Calculated properties

NiCp2 adsorbed on bare Mo(110), coverage 0.89 per nm², reacted: split into NiC10H9 (on Mo) and H (on Mo), 6 Ni-C and 1 C-H bonds opened
functional: rev-vdW-DF2
remark: the same calculation in r2SCAN+rVV10 missed its lab check; other products may be lower
E_ads for reactive adsorption from the gas phase (negative if exothermic): -5.34 eV

PhSH adsorbed on α-cristobalite SiO2(101) with 4.9 single silanols per nm², coverage 0.61 per nm², intact
functional: ωB97M-V//r2SCAN+rVV10
remark: the same calculation in r2SCAN+rVV10 missed its lab check
E_ads (negative for stable adsorption): -0.74 eV

amorphous Hf2Si2O5N2, reaction Si-N + H2O → Si-OH + H-N of one molecule with one Si-N bond, at one 1.78 Å bond picked for a low transition state and for a low product, with the attacked Si bonded to 3 O and 1 N, and the leaving N to 3 Si at angles of 116° and 120° to the bond
functional: r2SCAN+rVV10
remark: barely checked against measurements; a learned potential made the glass; probably about 0.2 eV too low, to judge by coupled cluster on molecules; the search is unsure in glasses with a metal
transition-state energy relative to the gas-phase molecule and pristine glass: -0.28 eV
activation energy relative to the molecule's lowest-energy state next to the bond: 0.17 eV

cyclic CH2CH2CH2CH2CH2 adsorbed on the Ru(10-11) surface
functional: RPBE//rev-vdW-DF2
remark: the same calculation in rev-vdW-DF2 missed its lab check
adsorption energy (negative values indicate binding): 0.23 eV
formation energy (reference species: CH4(g), H2(g)): 4.34 eV

nitrided GeO2 on Ge(001), O atom (bonded to 2 Ge at 1.75 to 1.76 Å with an angle of 120°; 5.0 Å into the amorphous GeO2 from the interface) in a stack
functional: HSE06 ΔSCF
remark: atoms' shifts narrowly missed their lab check; one small model of the interface
O 1s BE shift (reference: mean peak position inside the amorphous GeO2 film): -0.17 eV

clean Si(001)-2×1, with one Ga atom just under the site, reaction SiH4(g) → SiH3* + H* (dissociative adsorption) at the two atoms of one dimer (bare Si and bare Si), 2.36 nm² cell
functional: transition-state theory on HSE06-D3(BJ)//r2SCAN+rVV10
remark: r2SCAN+rVV10 missed its lab check on barriers
common logarithm of the barrier-crossing frequency per free site, in s⁻¹, from the gas at 1 Torr and 400 °C: 3.8
common logarithm of the barrier-crossing frequency per free site, in s⁻¹, from the gas at 1 Torr and 600 °C: 3.6
common logarithm of the barrier-crossing frequency per free site, in s⁻¹, from the gas at 1 Torr and 800 °C: 3.5
common logarithm of the barrier-crossing frequency per free site, in s⁻¹, from the gas at 1 Torr and 1000 °C: 3.5
common logarithm of the rate constant in s⁻¹ for the adsorbed reactant to cross the barrier at 400 °C: 9.7
common logarithm of the rate constant in s⁻¹ for the adsorbed reactant to cross the barrier at 600 °C: 10.1

P21/c ZrO2 with 6.25% of the cations replaced by Si, clamped to the polar phase's (111) plane at +2% biaxial strain, in its own lowest orientation, one quasi-random Zr30Si2O64 cell
functional: PBEsol
remark: not checked against measurements
shortest lattice parameter of the pseudocubic cell: 4.962 angstrom
median of the three pseudocubic lattice parameters: 5.170 angstrom
largest of the three pseudocubic cell lengths: 5.278 angstrom

the gas-phase dissociation Zr(tBu)Cl3⁺ → ZrCl3⁺ + tBu
functional: ωB97M-V//ωB97X-D3(BJ)
remark: not checked against measurements
ΔE of dissociation at 0 K: 2.36 eV